We ran r²SCAN+DMFT at 600 K with a fixed double counting on ZnMn$_2$C [No. 166] (double counting: fixed, bands: r2scan, kelvin: 600) and found that its minimum of the magnetic-ion character at the VBM and at the CBM (DMFT, 0 if gapless or if the gap is set by a wide band) is 0.00 %.
When lammerite (Cu3(AsO4)2) [P21/c] is calculated with r²SCAN+DMFT at 600 K, the minimum of the magnetic-ion character at the VBM and at the CBM (DMFT, 0 if gapless or if the gap is set by a wide band) is 47 %.
We ran PBEsol+DMFT at 600 K with a fixed double counting on Be$_2$Fe$_{10}$Sc$_5$Y [No. 44] (double counting: fixed, bands: pbesol, kelvin: 600) and found that its minimum of the magnetic-ion character at the VBM and at the CBM (DMFT, 0 if gapless or if the gap is set by a wide band) is 0.00 %.
When NiPd2 [I4/mmm] (double counting: fixed, kelvin: 600) is calculated with PBEsol+DMFT at 600 K with a fixed double counting, the minimum of the magnetic-ion character at the VBM and at the CBM (DMFT, 0 if gapless or if the gap is set by a wide band) is 0.00 %.
When Mo$_2$N$_3$ [No. 36] (double counting: following, bands: r2scan, kelvin: 600) is calculated with r²SCAN+DMFT at 600 K, the minimum of the magnetic-ion character at the VBM and at the CBM (DMFT, 0 if gapless or if the gap is set by a wide band) is 0.00 %.
We ran r²SCAN+DMFT at 600 K with a fixed double counting on MoMn4C2 [P21] and found that its minimum of the magnetic-ion character at the VBM and at the CBM (DMFT, 0 if gapless or if the gap is set by a wide band) is 0.00 %.
When Ta2MnB4 [Immm] (double counting: fixed, bands: r2scan, kelvin: 600) is calculated with r²SCAN+DMFT at 600 K with a fixed double counting, the minimum of the magnetic-ion character at the VBM and at the CBM (DMFT, 0 if gapless or if the gap is set by a wide band) is 0.00 %.
When Pd$_3$Co$_2$Ge$_3$ [No. 193] (double counting: fixed, bands: r2scan, kelvin: 600) is calculated with r²SCAN+DMFT at 600 K with a fixed double counting, the minimum of the magnetic-ion character at the VBM and at the CBM (DMFT, 0 if gapless or if the gap is set by a wide band) is 0.00 %.
When Cu$_6$PdCo [No. 225] (double counting: fixed, bands: r2scan, kelvin: 600) is calculated with r²SCAN+DMFT at 600 K with a fixed double counting, the minimum of the magnetic-ion character at the VBM and at the CBM (DMFT, 0 if gapless or if the gap is set by a wide band) is 0.00 %.
We ran PBEsol+DMFT at 600 K with a fixed double counting on Ti3VC4 [Cmmm] and found that its minimum of the magnetic-ion character at the VBM and at the CBM (DMFT, 0 if gapless or if the gap is set by a wide band) is 0.00 %.
We ran r²SCAN+DMFT at 600 K on Mn$_2$BeF$_6$ [No. 142] (double counting: following, bands: r2scan, kelvin: 600) and found that its minimum of the magnetic-ion character at the VBM and at the CBM (DMFT, 0 if gapless or if the gap is set by a wide band) is 89 %.
When Co$_3$Fe$_{14}$Er$_2$ [No. 166] (double counting: fixed, kelvin: 600) is calculated with PBEsol+DMFT at 600 K with a fixed double counting (remark: 4f levels left out), the minimum of the magnetic-ion character at the VBM and at the CBM (DMFT, 0 if gapless or if the gap is set by a wide band) is 0.00 %.